At the DFT-r2SCAN level, cubic scandium trialuminide (space group Pm3̄m) (L12 structure, in tension along [111], other stresses relaxed) shows a transverse strain perpendicular to the loading direction and to [11̄0] at 15% tensile strain of -1.3 %, a transverse strain perpendicular to the loading direction and to [11̄0] at 17.5% tensile strain of -1.5 %, a transverse strain perpendicular to the loading direction and to [11̄0] at 20% tensile strain of -1.6 %, a transverse strain perpendicular to the loading direction and to [11̄0] at 22.5% tensile strain of -1.7 % and a transverse strain perpendicular to the loading direction and to [11̄0] at 25% tensile strain of -1.8 %.
According to B3LYP-D4/C-PCM with no outer waters, aqueous [AsCl4]⁻ (distorted seesaw, singlet) has a zero-point vibrational energy (ZPVE) of 9.8 kJ mol⁻¹ and an As coordination number of 4.
According to HSE06-D3(BJ)//r2SCAN+rVV10, the reaction Zr(tfac)* + 3 F* → Zr vacancy + ZrF3(tfac)(g) (tfac = trifluoroacetylacetonate) at a top Zr atom (originally bonded to 6 F) on β-ZrF4(100) (1.54 nm² cell) (remark: not checked against measurements) has a desorption energy of the etching product of 3.81 eV.
According to RPBE on rescaled r2SCAN geometries, a free-standing 0.18 nm thick (100) film of Cu (space group Fm-3m) (1 atomic layer) (remark: this method missed its lab check on elements' work functions) has a work function of 4.77 eV.